{"compound": "Zr2TeSe", "space_group": "P4mm", "method": "r²SCAN", "unscreened free-carrier plasma energy ħω_p [eV]": 2.01, "minimum unscreened plasma energy over polarizations [eV]": 0.73, "lowest volume plasmon energy Ep [eV]": 18.59, "solar-weighted absorptance of an optically thick sample [%]": 52, "light transmittance τv of a 10 nm layer [%]": 29, "hyperbolic bandwidth [eV]": 0.00}